Simulation summary

monoclinic HfO2 (P21/c), As on O's site, on the 4e site with 3 Hf + 1 O neighbours at a mean 2.19 Å
functional: G0W0 from r²SCAN + r²SCAN relaxation energies
remark: the host's gap may be too narrow; not converged with the cell's size; not checked against measurements
transition level above valence band (+1/-1): 3.70 eV